Simulation summary

Task: estimate the r2SCAN+D4 result for In6NP4As in P3m1 (at 2 GPa).
Answer: cell volume per atom 23.6 Å^3/atom

Task: estimate the HSE result for GaAl₃As₂P₂ in #156.
Answer: cell volume per atom 21.7 Å^3/atom

Task: estimate the LDA result for CeFeGe₃ in #107.
Answer: cell volume per atom 17.2 Å^3/atom

Q: What does MACE-MPA-0 (machine-learned potential) give for Rh2CuAl in Fm-3m?
A: The cell volume per atom is 13.4 Å^3/atom.

Q: What does rigid-ion Morse (force field) give for Sc₂ZnSnO₆ in #146 (under uniaxial strain of -1% in the [0001] direction)?
A: The cell volume per atom is 11.4 Å^3/atom.

Task: estimate the HSE result for TaRh₂ in #65 (under biaxial strain of +0.8% in the (001) plane).
Answer: cell volume per atom 14.9 Å^3/atom

Task: estimate the GGA-PBEsol result for wolframite-type scandium tantalate (under uniaxial strain of -1% in the [100] direction).
Answer: cell volume per atom 11.5 Å^3/atom

Q: What does GGA-PBEsol give for rock-salt indium monoselenide (under biaxial strain of +1.5% in the (001) plane) (remark: doubtful: the k-mesh, or the interpolation on it, may be too coarse)?
A: The cell volume per atom is 24.9 Å^3/atom.